Computed values

Co_Ru at the Σ3 (111)[1-10] STGB in CsCl-type RuAl, substituting for Ru 1.2 Å from the boundary plane, one solute atom per 0.62 nm² | r²SCAN (remark: not checked against measurements) | segregation energy from a substitutional site in bulk RuAl (negative if bound) -0.15 eV
CH₂NH* dissociation into CH₂* and NH* on the Ni/Si-terminated NiSi(111) surface | RPBE//rev-vdW-DF2 (remark: not checked against measurements) | reaction energy (each species adsorbed separately) -0.25 eV
a single N adatom on bare TiN(111), ending in Ti | r2SCAN+rVV10 (remark: not checked against measurements; the program warned about an electronic state; the slab's magnetism may be an artefact) | adsorption energy from the free atom (negative if bound) -7.650 eV
quartz (O₂Si) (space group P3₂21), complex of a S dopant on an O site and an O interstitial (S_O–Oᵢ), charge +1, C1 symmetry, atom: the defect's O, with 1 S and 1 Si as neighbours | r²SCAN | bond angle S-O-Si 118 degrees